Fe1 Ni1 Sb2 (Pmma) was studied in r2SCAN, where its net magnetic moment equals 0.00 μB per atom.
Within PBE, chalcopyrite CdSnAs2 (I-42d) is found to have a net magnetic moment of 0.00 μB per atom.
Within r2SCAN, Ag1 Ga1 Te4 Zn2 (Pmn2₁) is found to have a net magnetic moment of 0.00 μB per atom.
cubic perovskite EuNbO₃ was studied in r2SCAN, where its net magnetic moment equals 1.39 μB per atom.